PBEsol predicts that the CsBr3(11-20) surface in R-3m, #166 (12.8 Å slab) has an electron affinity χ of 4.3 eV.